Calculated properties

DFT (PBEsol) gives In₃Na₂Cl₅ [C2/m] (remark: doubtful) a mean electron effective mass of 0.41 electron masses.
DFT (r2SCAN) predicts that InB₃AsPSb₂ [P1] (remark: doubtful: the gap is so narrow that the bands may be inverted) has a mean electron effective mass of 0.22 electron masses.
WC predicts that PbAg₂Se₂O₈ [R3̄m] has a mean electron effective mass of 0.48 electron masses.
MS2 gives Al₂B₆N₅P₃ [P3m1] (remark: doubtful) a mean electron effective mass of 0.69 electron masses.